First-principles data

| crystal | space group | system | theory | p-type Seebeck coefficient S (10¹⁹ cm⁻³, 600 K, CRTA) [μV K⁻¹] | m*_cond (10¹⁹ holes/cm³, 600 K) [mₑ] | p-type complexity factor Nv*K* at 600 K and p = 10¹⁹ cm⁻³ | p-type PF_max (600 K, τ = 10 fs) [μW/(cm K²)] | peak thermoelectric power factor (PF) for holes along the most favourable axis at 600 K with a constant relaxation time of 10 fs [μW/(cm K²)] | peak σS² along the most favourable axis relative to σS² along the least favourable axis at equal p-type doping (600 K) |
|---|---|---|---|---|---|---|---|---|---|
| PdBa4As2 | I-42d | temperature: 600, bands: hse06, doping: 19 | Boltzmann transport at a constant relaxation time (r2SCAN's bands fitted to HSE06's, with spin-orbit coupling) | 356 | 0.44 | 2.4 | 19.6 | 47.9 | 8.7 |
| AlAgSi2As4 | I-4 | temperature: 600, bands: hse06, doping: 19 | Boltzmann transport at a constant relaxation time (r2SCAN's bands fitted to HSE06's, with spin-orbit coupling) | 439 | 0.59 | 4.1 | 58.3 | 59.9 | 1.1 |
| CdSb2 | I4_122 | temperature: 600, bands: hse06, doping: 19 | Boltzmann transport at a constant relaxation time (r2SCAN's bands fitted to HSE06's, with spin-orbit coupling) | 432 | 0.46 | 6.3 | 61.5 | 68.3 | 1.4 |
| InSiTe3 | R-3 | temperature: 600, bands: hse06, doping: 19 | Boltzmann transport at a constant relaxation time (r2SCAN's bands fitted to HSE06's, with spin-orbit coupling) | 403 | 0.58 | 2.7 | 28.8 | 32.4 | 1.3 |